First-principles data

## YZrS₂ (R3̄m), under an applied pressure of 6 GPa
DFT-PBE results
density of states within about 0.2 eV of the Fermi energy: 0.453 states/eV per atom
average vF: 7.571 10⁵ m/s

## TaTiGe₂Si₂ (F222), lattice fixed to that of ZrTiGe₂Si₂
PW91 results
calculated bandgap: 0.0 eV